Task: estimate the r²SCAN result for a Si vacancy near the interface of SiO2 on the polar faces of 4H-SiC (3.8 Å into the 4H-SiC from interface 2, the C face, (000-1), of 4H-SiC against SiO2, at a site bonded to 4 C) (remark: one site in one model; the defect moves or rebonds away from this site; the same calculation in HSE06 missed its lab check).
Answer: effective correlation energy U (charge +1) 0.74 eV, effective correlation energy U (charge 0) -0.28 eV and effective correlation energy U (charge -1) 0.74 eV

Task: estimate the rev-vdW-DF2 result for the transition state for diffusion of F into the Al/Rh-terminated RhAl(110) surface (1.3 F atoms/nm², between its most stable site on the surface and that 2.15 to 4.3 Å deep).
Answer: largest displacement of a host atom 0.72 Å and strain energy of the host lattice 2.58 eV

Task: estimate the transition-state theory on ωB97M(2)//PBE0-D3(BJ) result for the gas-phase reaction W(OiPr)6 + NH3 → W(NH2)(OiPr)5 + iPrOH (remark: not checked against measurements; the barrier from the reactants' complex may be much higher).
Answer: log10 of the rate per molecule in s⁻¹ under 100 Pa of the co-reactant (200 °C) -11.6, log10 of the rate per molecule in s⁻¹ under 100 Pa of the co-reactant (300 °C) -9.2 and log10 of the rate per molecule in s⁻¹ under 100 Pa of the co-reactant (400 °C) -7.5

Q: What does a collision-limit estimate on ωB97M-V//PBE0-D3(BJ) give for the gas-phase reaction Ti(iBu)Cl3 → TiCl3 + iBu (remark: not checked against measurements; unsure, as CCSD(T) disagrees)?
A: The log10 of an upper bound on the high-pressure rate constant in s⁻¹ (200 °C) is -2.0, the log10 of an upper bound on the high-pressure rate constant in s⁻¹ (300 °C) is 1.8 and the log10 of an upper bound on the high-pressure rate constant in s⁻¹ (400 °C) is 4.5.

Task: estimate the r2SCAN+rVV10 result for a freestanding ZrO$_{2}$ membrane with (011) faces and 8 cation layers, derived from the polar oIII polymorph (Pca2_1) (polar axis c, with 1 × (O²⁻ added on the positive face and O²⁻ taken off on the negative face) per 38 Å² cell) (remark: not checked against measurements; it may have no barrier to the lower form; only metastable).
Answer: change from the bulk in the spacing between cation layers 1 and 2 (counted from the polarization's positive face) 4.2 %, change from the bulk in the spacing between cation layers 2 and 3 (counted from the polarization's positive face) -5.1 %, change from the bulk in the spacing between cation layers 3 and 4 (counted from the polarization's positive face) -4.7 %, change from the bulk in the spacing between cation layers 4 and 5 (counted from the polarization's positive face) -3.8 %, change from the bulk in the spacing between cation layers 5 and 6 (counted from the polarization's positive face) 1.0 % and change from the bulk in the spacing between cation layers 6 and 7 (counted from the polarization's positive face) 0.4 %

Task: estimate the rev-vdW-DF2//r2SCAN+rVV10 result for the reaction Cl(g) → Cl(surface) on aluminum (100) surface, bare before adsorption, with 6.3 × 10¹⁴ Cl atoms/cm² adsorbed (A = 1.27 nm² per surface cell) (remark: r2SCAN+rVV10 missed its lab check; a rebuilt layer, which a real surface needn't reach).
Answer: mean reaction energy (from zero up to this coverage) -3.65 eV

Q: What does a collision-limit estimate on ωB97M(2)//PBE0-D3(BJ) give for the gas-phase reaction Sr(thd)2 → Sr(thd) + thd (thd: 2,2,6,6-tetramethyl-3,5-heptanedionato) (remark: not checked against measurements)?
A: The log10 of an upper bound on the high-pressure rate constant in s⁻¹ (200 °C) is -32.8, the log10 of an upper bound on the high-pressure rate constant in s⁻¹ (300 °C) is -23.3 and the log10 of an upper bound on the high-pressure rate constant in s⁻¹ (400 °C) is -16.6.

Q: What does B3LYP-D4/C-PCM give for the first transition state in the aqueous cleavage of the Hf-N bond of Hf(OH)3-NHHf(OH)3 (a cluster model of the oxidised surface of a nitride of Hf) by F⁻ (3 further explicit waters, etchant at 1 mol/L, a path on which the metal first binds the new group; at this point: Hf-F forms and H transfer)?
A: The Hf-N distance (bond to the leaving group) is 2.290 Å, the magnitude of the imaginary frequency is 117 cm-1, the Hf-F distance (forming bond) is 3.294 Å and the angle between the forming bond and the bond to the leaving group is 92 degrees.

Task: estimate the CCSD(T)//PBE0-D3(BJ) result for the gas-phase reaction Ga(OtBu) → Ga + OtBu (remark: not checked against measurements).
Answer: bond dissociation enthalpy at 298 K 409.6 kJ/mol

Task: estimate the r2SCAN-D4//ωB97X-D3(BJ) result for Cl⁺ fragment ion production via e⁻ + ZrClBr$_{3}$ → ZrBr$_{3}$ + Cl⁺ + 2e⁻ in the gas phase (remark: not checked against measurements).
Answer: thermochemical threshold energy at 0 K 17.96 eV

Task: estimate the r2SCAN ΔSCF on HSE06 geometries result for a Si atom (bonded to 3 O at 1.68 to 1.73 Å and 1 Hf at 3.00 Å; 1.4 Å from the defect's centre; 0.6 Å into the amorphous SiO2 from the interface) at an O vacancy (charge 0; 0.2 Å into the monoclinic HfO2 from the interface) in a stack of amorphous SiO$_{2}$ with a monoclinic HfO$_{2}$(001) overlayer (remark: atoms' shifts narrowly missed their lab check; one small model of the interface; the frozen core made Si's shifts 12% too large in test molecules).
Answer: core-level Si 2p binding-energy shift (relative to the same atom without the defect) -1.43 eV

Q: What does r2SCAN on HSE06 geometries give for a Fe interstitial defect ($\mathrm{Fe_{i}}$) in m-HfO$_{2}$ (charge +3, spin 3/2, about Ci symmetry, nucleus: O with 1 Fe at 1.81 Å and 3 Hf at 2.19 to 2.29 Å, 1.81 Å from the atom with the most spin, mean of 2 alike)?
A: The quadrupole coupling eQVzz/h of ¹⁷O is -3.26 MHz and the net spin on the atom (in its Voronoi cell) is 0.092 electrons.

Task: estimate the DD-r2SCAN result for Sc replacing Si ($\mathrm{Sc_{Si}}$) in alpha-quartz SiO$_{2}$ (net magnetization 2 μB (q = +1), 1 μB (q = 0), metastable geometry for q = +1) (remark: the same atoms are lower as another defect; such values missed their lab check).
Answer: relaxation energy (charge +1, from the geometry of charge 0) 1.50 eV, Huang Rhys factor (charge +1, from the geometry of charge 0) 27, effective phonon energy (charge +1, along the +1/0 configuration coordinate) 48 meV, relaxation energy (charge 0, from the geometry of charge +1) 1.67 eV, Huang Rhys factor (charge 0, from the geometry of charge +1) 25 and effective phonon energy (charge 0, along the +1/0 configuration coordinate) 59 meV

Task: estimate the scalar-relativistic ωB97M-V result for the potassium–rhodium neutral-atom pair in isolation (lowest-energy state found, with respect to the isolated atoms) (remark: not checked against measurements).
Answer: interaction energy (0.25 Å apart) 9007.4 eV, interaction energy (0.3 Å apart) 5999.2 eV, interaction energy (0.35 Å apart) 4105.3 eV, interaction energy (0.4 Å apart) 2853.6 eV, interaction energy (0.45 Å apart) 2051.3 eV and interaction energy (0.5 Å apart) 1513.9 eV

Q: What does LC-ωPBE-D3(BJ)/SMD//B3LYP-D4 give for the reaction of the SiO$_{2}$ model cluster SiF$_{3}$-OSi(OH)$_{3}$ with two molecules of HF in water that breaks the Si–O bond (microsolvated by 3 additional H2O, c(preassociated etchant) = 1 mol/L, associative path) (remark: this method missed its lab check)?
A: The Gibbs energy of the third intermediate relative to the separated reactants (adduct, 25 °C) is -6.9 kJ/mol, the Gibbs energy of the fourth transition state relative to the separated reactants (Si-O breaks, 25 °C) is 7.7 kJ/mol and the Gibbs energy of the product complex relative to the separated reactants (25 °C) is -7.0 kJ/mol.

Task: estimate the DLPNO-CCSD(T)/CBS//B3LYP-D4 plus ωB97M-V/SMD solvation result for the aqueous cleavage of the Ge-O bond of Ge(OH)3-OH by HF (3 further explicit waters, etchant at 1 mol/L, associative path) (remark: this method missed its lab check).
Answer: Gibbs energy of the product complex relative to the separated reactants (25 °C) 11.7 kJ/mol

Task: estimate the DD-r2SCAN result for vanadium (V, which isn't a vacancy) on In's site in bixbyite In2O3 (space group Ia-3) (in its lowest form at each charge) (remark: the supercell may bias an open shell's anisotropy; not checked against measurements).
Answer: lowest principal value of the elastic dipole (positive if it expands the crystal) (charge +1, Fermi level at the valence band top) -10.9 eV, middle principal value of the elastic dipole (positive if it expands the crystal) (charge +1, Fermi level at the valence band top) -10.3 eV and highest principal value of the elastic dipole (positive if it expands the crystal) (charge +1, Fermi level at the valence band top) -8.6 eV

Q: What does RPBE-D3//r2SCAN+rVV10 give for NH$_{2}$ adsorbed on H-terminated Si(110), with one H on each top Si atom (molecular adsorption, coverage 0.80 nm⁻²) (remark: not checked against measurements; at best metastable, as a reacted form is lower in r2SCAN+rVV10; a bond of the surface opens)?
A: The adsorption energy (negative if bound) is -1.32 eV.

Task: estimate the rev-vdW-DF2 result for adsorbed cyclo[CH$_{2}$CHCHCHCH$_{2}$CHCHCH] on the Al-terminated θ-CuAl$_{2}$(001) surface (remark: this method missed its lab check).
Answer: formation energy (against CH4(g) and H2(g)) 7.50 eV

Task: estimate the r2SCAN+rVV10//rev-vdW-DF2 result for the reaction Ru(cymene)(chd)* + O* → Ru(cyclo[C(C(CH3)2)CHCHC(CH3)CHCH])(chd)* + OH* on Ru(10-11) (chd: 1,3-cyclohexadiene, cymene: p-cymene) (remark: this method puts whole depositions too far uphill).
Answer: reaction energy (each species adsorbed separately) -2.84 eV

Task: estimate the r2SCAN+rVV10 result for a freestanding Hf$_{0.5}$Zr$_{0.5}$O$_{2}$ membrane with (011) faces and 8 cation layers, derived from the polar oIII polymorph (Pca2_1) (polar c axis, layer-by-layer Hf/Zr ordering, 1 adsorbed HCl per face per 37 Å² surface unit cell) (remark: not checked against measurements; it may have no barrier to the lower form; only metastable).
Answer: mean bond length in cation layer 7 (counted from the polarization's positive face) 2.125 Å and mean bond length in cation layer 8 (counted from the polarization's positive face) 2.141 Å

Q: What does RPBE give for Sn at the Σ9 (114)[1-10] symmetric tilt grain boundary in bcc Mo (one solute atom per 0.84 nm²) (remark: the same calculation in r2SCAN missed its lab check)?
A: The segregation energy from a substitutional site in bulk Mo (negative if bound) (most stable site) is -1.23 eV.

Q: What does a collision-limit estimate on ωB97M-V//PBE0-D3(BJ) give for the gas-phase reaction Ti(iPr)Cl3 → TiCl3 + iPr (remark: not checked against measurements; unsure, as CCSD(T) disagrees)?
A: The log10 of an upper bound on the high-pressure rate constant in s⁻¹ (200 °C) is -1.0, the log10 of an upper bound on the high-pressure rate constant in s⁻¹ (300 °C) is 2.5 and the log10 of an upper bound on the high-pressure rate constant in s⁻¹ (400 °C) is 4.9.

Task: estimate the ωB97M-V//ωB97X-D3(BJ) result for the gas-phase dissociation BOI⁻ → BO⁻ + I (remark: not checked against measurements).
Answer: dissociation energy at 0 K 1.66 eV